Computed values

Q: What does RPBE//rev-vdW-DF2 give for scission of surface-bound CCHCHCO into surface-bound CHCHC and CO on Ru(101̄1)?
A: The intrinsic activation energy of the surface step, from the adsorbed reactant is 0.66 eV.

Q: What does PBE0-D3(BJ)//ωB97X-D3(BJ) give for the gas-phase ion-pair formation e⁻ + TiF4(OH2) → TiF3(OH2)⁺ + F⁻ + e⁻ (remark: not checked against measurements)?
A: The thermochemical threshold at 0 K is 9.60 eV.

Task: estimate the DFT-r2SCAN result for bcc Mo(110) roughened by 0.75 monolayer of its own atoms on random lattice sites (mean value from 2 model surfaces, 112 Å² per periodic surface cell) (remark: not checked against measurements).
Answer: fraction of reflected electrons with conserved in-plane wavevector 0.38 and share of reflected electrons that change band 0.38

Task: estimate the optB88-vdW//r2SCAN+rVV10 result for H2 adsorbed on clean Ir(111) (lateral cell area: 1.02 nm²) (remark: not checked against measurements).
Answer: energy of molecular adsorption, with negative values meaning bound -0.05 eV